DFT results

B2NP in R3m, (11-20) surface, 7.3 Å film by DFT-HSE06 => calculated band gap 1.08 eV
AgCuAl in P3m1, neutral Cu vacancy, 27-atom cell, from the pure elements by LAK (remark: doubtful: it includes the strain energy of another functional's geometry) => formation energy 0.60 eV
HfZrO4 in P-4m2, neutral Zr vacancy, under +2.4% of biaxial strain in the (001) plane, 24-atom cell by DFT-PBE (remark: doubtful) => largest spin moment on one atom 0.612 μB
B20 NiSi in P213, neutral Si vacancy, 32-atom cell, Si-rich by MACE-MPA-0 (machine-learned potential) => formation energy 0.03 eV
(001) monoclinic wolframite NbScO4 surface, 7.6 Å slab by DFT-PBE (remark: doubtful: it includes the strain energy of another functional's geometry) => surface energy 1.20 J/m2
CoIrRu in P3m1, No. 156 by DFT (LDA) => volume 12.5 Å³/atom
VSe2 in P-3m1, No. 164, two-dimensional crystal, 4-layer slab by DFT-r2SCAN (remark: not the ground state) => density of states within about 0.2 eV of the Fermi level 0.421 states/eV per atom, spin polarisation near the Fermi level 42.39 %, largest spin moment on one atom 1.098 μB
TiZrSi2 in Pmn21, No. 31 by DFT (LDA) => formation energy -0.91 eV/atom
(111) Nb surface, 9.4 Å slab by DFT-PBEsol => work function 3.87 eV [experimental value: work function = 4.36 eV (bcc, single crystal, (111) face)]
MgCa3F8 in Pm-3m, No. 221 by DFT-PBE => volume 13.1 Å³/atom
AlGa3As3Sb in P3m1, No. 156 by PET-OMAD-S (machine-learned potential) => formation energy -0.26 eV/atom
Ta2F in Fmmm, No. 69, neutral F vacancy, supercell of 36 atoms by DFT-PBEsol => density of states within about 0.4 eV of the Fermi level 0.709 states/eV per atom
(100) Al3CoRu2 surface in Cmmm, No. 65, 8.3 Å slab by DFT-PBE (remark: doubtful: it includes the strain energy of another functional's geometry) => surface energy 2.24 J/m2
Ta4Se5S3, two-dimensional crystal by DFT-r2SCAN => work function 5.66 eV
SnSi5C6 in P3m1, No. 156, neutral Si vacancy (site 3 of 5), 48-atom supercell, referenced to the pure elements by DFT-r2SCAN (remark: doubtful: it includes the strain energy of another functional's geometry) => formation energy 6.91 eV
Ti2Zr2CN3 in R-3m, No. 166, N-site F (next to 3 Ti and 3 Zr), 1-in-12 replacement by DFT-r2SCAN => lattice constant a 3.158 Å, lattice constant c 30.92 Å, mean distance from the doped site to its 6 nearest neighbours 2.388 Å, change in volume per atom 1.092 %
RbKMg2F6 in P4/mmm, neutral F vacancy (site 1 of 3), 30-atom cell by DFT-PBEsol => net spin moment of the cell 1 μB, largest spin moment on one atom 0.041 μB
(100) TaYO4 surface in I-4m2, No. 119, 8.0 Å slab by revPBE => electron affinity 2.70 eV
Pb4SSeTe2 in Pmm2, No. 25 by DFT-r2SCAN => lattice constant a 4.440 Å, lattice constant b 6.360 Å, lattice constant c 8.930 Å
(11-20) AlAg surface in P-6m2, No. 187, 7.3 Å slab by WC (remark: doubtful: it includes the strain energy of another functional's geometry) => surface energy 1.12 J/m2
A15 CoV3, Co-site Mn, 1-in-8 replacement by DFT-PBE => density of states within about 0.4 eV of the Fermi level 0.990 states/eV per atom
RhWO2S2 in Cmmm, (010) surface, 4.0 Å film by DFT-PBE => density of states within about 0.2 eV of the Fermi level 1.462 states/eV per atom
(010) NbTaO5 surface in Cm, No. 8, 5.8 Å slab by DFT-r2SCAN => electron affinity 3.70 eV
NbSe2, neutral Nb vacancy in a sheet, 36-atom cell by DFT (LDA) => work function 5.73 eV